Calculated properties

Compound & System & Method & Remark & Result \\
\hline
cyclo[C(CHCH$_2$)CCHCHCH] adsorbate on IrSi(011) with Si termination (axes b < a < c) & - & rev-vdW-DF2 & - & shortest bond from adsorbate C to surface Ir 2.19 Å; shortest bond from adsorbate C to surface Si 1.87 Å; longest C-C bond length within the adsorbate 1.52 Å \\
the gas-phase dissociative electron attachment e⁻ + SiEt(NMe2)2 → SiEt(NMe2)⁻ + NMe2 & - & ωB97M-V//ωB97X-D3(BJ) & not checked against measurements & thermochemical threshold energy at 0 K 2.31 eV \\
amorphous Al2O3 with 7.2 OH per nm² & reaction O-H* + WCl5 → O-WCl4* + HCl at a full inhibitor layer of (dimethylamino)trimethylsilane (bound by SiMe3(NMe2) + H* → SiC3H9* + C2H7N; 2.7 per nm²), 1.11 nm² cell, gas at 10 Pa & transition-state theory on r²SCAN+rVV10 & not checked against measurements; from a constrained structure, not a true saddle; one patch of a glass that a learned potential made; the slab has a lower form; with estimated vibrations & log10 of the net rate per site in s⁻¹, ignoring competing reactions (250 °C) -8.4; log10 of the net rate per site in s⁻¹, ignoring competing reactions (400 °C) -6.7; log10 of the net rate per site in s⁻¹, ignoring competing reactions (550 °C) -5.5 \\
a-In-Zn-O (cation ratio In:Zn = 1:3) & In atom (bonded to 5 O at 2.09 to 2.16 Å), defect-free, quenched sample 2 & LAK on r²SCAN geometries & such values missed their lab check, which had only other elements; a learned potential made the glass & quadrupole coupling C_Q of ¹¹⁵In 137 MHz \\
Al$_3$O$_3$N with an amorphous structure & reaction Al-N + H2O → Al-OH + H-N of one molecule with one Al-N bond, at one 1.82 Å bond picked as typical, with the attacked Al bonded to 2 O and 2 N, and the leaving N to 4 Al at angles of 106°, 115° and 127° to the bond & r²SCAN on r²SCAN+rVV10 geometries & barely checked against measurements; a learned potential made the glass; other bonds change too; probably about 0.2 eV too low, to judge by coupled cluster on molecules; the search is unsure in glasses with a metal; the attacked bond doesn't fully break & transition-state energy (relative to the free gas and the empty glass) 2.05 eV \\
the reaction CF3C(O)2CHC(O)CF(O)O* → CF3C(O)2CHC(O)CFO* + O* on Cu(111) & - & harmonic transition-state theory on optB88-vdW//rev-vdW-DF2 & the same calculation in rev-vdW-DF2 missed its lab check on barriers & log10 of the forward rate constant in s⁻¹ (200 °C) 11.9; log10 of the forward rate constant in s⁻¹ (300 °C) 12.1; log10 of the forward rate constant in s⁻¹ (400 °C) 12.2; log10 of the backward rate constant in s⁻¹ (300 °C, per site at unit coverages) 5.6 \\
amorphous In-Ga-Zn-O (In:Ga:Zn = 4:2:3) & O atom (bonded to 2 In and 2 Zn; 2.98 Å from the defect) at interstitial H (charge +1; as a hydroxyl; nearest metals Zn at 2.4 Å, In at 2.5 Å, Zn at 2.5 Å, In at 2.6 Å and In at 2.6 Å) & r²SCAN & not checked against measurements; a learned potential made the glass; without the cell's charged background, about 0.2 eV higher per unit of positive charge; with the core hole its sign may differ & initial-state O 1s binding-energy shift (relative to its element's mean in the defect-free film) 0.33 eV; initial-state O 1s binding-energy shift (relative to the same atom without the defect) 0.23 eV \\
clean m-ZrO$_2$(001) & etch step *Zr + *OH + HF(g) → *Zr-F + H2O(g) (HF turning OH into H2O; once the site has reacted with 1 HF), 1.07 nm² cell & RPBE//r²SCAN+rVV10 & not checked against measurements; a better way to the gas may need less; the surface is metastable, as it has a lower form & desorption energy of the gaseous product 0.98 eV \\